Within B3LYP, rutile GeO2 [P42/mnm] (+4.5% shear strain between [001] and [110]) is found to have a lowest zone-center optical phonon frequency (negative if imaginary) of 175.9 1/cm.

Within SevenNet-0 (machine-learned potential), AuCd-type NbPt (+0.8% uniaxial strain along [001]) is found to have a lowest zone-center optical phonon frequency (negative if imaginary) of 61.90 1/cm.

NaNiO2 [P21/c] (+1.5% shear strain between [100] and [010]) was studied in PET-OMat-S (machine-learned potential), where its lowest zone-center optical phonon frequency (negative if imaginary) equals 138.1 1/cm.

AsMgRu [No. 189] was studied in MACE-MPA-0 (machine-learned potential), where its lowest zone-center optical phonon frequency (negative if imaginary) equals 88.38 1/cm.

L12 HfPt₃ (-0.75% biaxial strain in the (001) plane) was studied in PBEsol, where its lowest zone-center optical phonon frequency (negative if imaginary) equals 116.5 1/cm.

Within r2SCAN+D3(BJ), InSe [No. 12] (-1.5% uniaxial strain along [001]) (remark: doubtful: it relaxed to a cell whose proportions differ from the given one's by over 8%) is found to have a lowest zone-center optical phonon frequency (negative if imaginary) of 60.87 1/cm.

ZrZnCoAl [F-43m] was studied in HISS, where its lowest zone-center optical phonon frequency (negative if imaginary) equals 135.7 1/cm.

Cu₂Ge₂Zr [No. 139] was studied in LDA, where its lowest zone-center optical phonon frequency (negative if imaginary) equals 84.19 1/cm.